Crystal & System & Method & Remark & Arrhenius E$_{a}$ for molecular desorption at 250 °C [eV] & log10[k$_{des}$,mol (s⁻¹)] at 150 °C & log10[k$_{des}$,mol (s⁻¹)] at 250 °C & log10[k$_{des}$,mol (s⁻¹)] at 350 °C & log10[k$_{des}$,mol (s⁻¹)] at 450 °C \\
\hline
amorphous Al2O3 with 7.2 OH per nm² & TiCl4 adsorbed, 1.11 nm² cell & transition-state theory on rev-vdW-DF2//r2SCAN+rVV10 & not checked against measurements; one patch of a glass that a learned potential made; the slab has a lower form & 1.16 & 4.0 & 6.6 & 8.4 & 9.7 \\